Simulation summary

formula	symmetry	system	functional	remark	γ_surf [J/m²]
1T-platinum ditelluride	-	(101̄0) surface plane, film thickness 3.5 Å	r²SCAN+SOC	doubtful: it includes the strain energy of another functional's geometry	0.3
yttrium phosphide (YP)	#225	(001) surface plane, film thickness 5.6 Å	GGA-PBE	doubtful: it includes the strain energy of another functional's geometry	0.7